## TiSnS4 in Imma, (110) surface, 7.5 Å film
PET-OMat-S (machine-learned potential) results
surface energy σ: 0.27 J/m^2

## PdPtZrSc in F$\bar{4}$3m, (110) surface, 9.3 Å thick film
r2SCAN results
surface energy σ: 1.31 J/m^2

## Pt$_{2}$Ru in I4/mmm, (001) surface, 17.5 Å thick film
r2SCAN+SOC results
surface energy σ: 1.79 J/m^2

## LaPd4Sn6 in I-42m, (001) surface, 10.0 Å film
r2SCAN+D3(BJ) results
surface energy σ: 0.80 J/m^2

## HPN$_{2}$ in P2$_{1}$2$_{1}$2$_{1}$, (100) surface, 7.0 Å thick film
PET-OMat-S (machine-learned potential) results
surface energy σ: 1.85 J/m^2

## MnCa$_{2}$O$_{4}$ in Pbam, (010) surface, 9.2 Å thick film
PBEsol results
surface energy σ: 1.61 J/m^2

## CuCo$_{4}$Sc$_{5}$ in P4/mmm, (110) surface, 8.7 Å thick film
HISS results
remark: doubtful: it includes the strain energy of another functional's geometry
surface energy σ: 2.01 J/m^2

## In$_{5}$As$_{3}$Sb$_{2}$ in C2/m, (001) surface, 13.1 Å thick film
PBEsol results
surface energy σ: 0.40 J/m^2

## ZnCoIrZr in F$\bar{4}$3m, (110) surface, 10.8 Å thick film
MS-PBEl results
remark: doubtful: it includes the strain energy of another functional's geometry
surface energy σ: 2.14 J/m^2

## InSb$_{2}$Se in P$\bar{1}$, (010) surface, 20.9 Å thick film
HSE06 results
surface energy σ: 0.02 J/m^2

## Al$_{3}$InAs$_{3}$Sb in Cm, (010) surface, 10.4 Å thick film
HISS results
remark: doubtful: it includes the strain energy of another functional's geometry
surface energy σ: 0.73 J/m^2

## TlNaO$_{2}$ in I4$_{1}$/amd, (001) surface, 9.4 Å thick film
PBEsol results
surface energy σ: 0.94 J/m^2

## Zr$_{2}$Si in I4/mmm, (100) surface, 7.7 Å thick film
HSE06 results
remark: doubtful: it includes the strain energy of another functional's geometry
surface energy σ: 1.99 J/m^2

## Ru$_{2}$MgGe$_{2}$ in I4/mmm, (100) surface, 6.3 Å thick film
HSE06 results
remark: doubtful: it includes the strain energy of another functional's geometry
surface energy σ: 1.86 J/m^2

## Pd5Ni in R32, (10-10) surface, 5.4 Å film
r2SCAN results
surface energy σ: 1.75 J/m^2

## AuPt$_{3}$ in P4/mmm, (110) surface, 3.9 Å thick film
PET-OMat-S (machine-learned potential) results
surface energy σ: 1.61 J/m^2

## NiPt$_{2}$Ru$_{3}$ in P3m1, (11$\bar{2}$0) surface, 6.8 Å thick film
HISS results
remark: doubtful: it includes the strain energy of another functional's geometry
surface energy σ: 2.75 J/m^2

## Y$_{2}$C in Fd$\bar{3}$m, (001) surface, 5.1 Å thick film
MS0 results
remark: doubtful: it includes the strain energy of another functional's geometry
surface energy σ: 0.87 J/m^2

## HgCs$_{2}$ClBr$_{3}$ in Immm, (100) surface, 10.9 Å thick film
r2SCAN results
surface energy σ: 0.15 J/m^2

## In$_{4}$ZrSc$_{5}$ in P4/mmm, (110) surface, 9.3 Å thick film
vdW-DF3-opt1 results
remark: doubtful: it includes the strain energy of another functional's geometry
surface energy σ: 1.25 J/m^2

## SnZn$_{2}$SiAs$_{4}$ in I$\bar{4}$2m, (100) surface, 14.2 Å thick film
optPBE-vdW results
remark: doubtful: it includes the strain energy of another functional's geometry
surface energy σ: 0.77 J/m^2

## PtV$_{2}$ in I4/mmm, (001) surface, 11.8 Å thick film
HSE12 results
remark: doubtful: it includes the strain energy of another functional's geometry
surface energy σ: 3.60 J/m^2

## MgRhZn in I4/mmm, (001) surface, 6.8 Å film
r2SCAN results
surface energy σ: 0.80 J/m^2

## AlAg$_{2}$Ba in R$\bar{3}$m, (10$\bar{1}$0) surface, 7.9 Å thick film
HISS+SOC results
remark: doubtful: it includes the strain energy of another functional's geometry
surface energy σ: 0.86 J/m^2